* CaMgGa2Al (I-4m2, #119), (100) surface, 8.5 Å thick layer: DFT-HSE06 (remark: doubtful) density of states within about 0.2 eV of the Fermi level 0.298 states/eV per atom
* GaAlSSe2 (Cc, #9), neutral aluminum-on-gallium antisite, 30-atom host supercell, chemical potentials taken from the elemental phases: SevenNet-l3i5 (machine-learned potential) defect formation energy -0.8 eV